Computed values

* SnZn₂Ca (Fm-3m, #225): PET-MAD-S 1.6 (machine-learned potential) formation energy per atom -0.2 eV atom⁻¹